Simulation summary

GaAl7N8 (space group Cm), Li-on-Al substitution (Li_Al), chemically ordered alloy, 2a site, 4 N neighbors, mean bond length 1.90 Å by r2SCAN → d_min(Li–N), q = -1 1.96 angstrom, Δr(Li) from the lattice site, q = -1 0.20 angstrom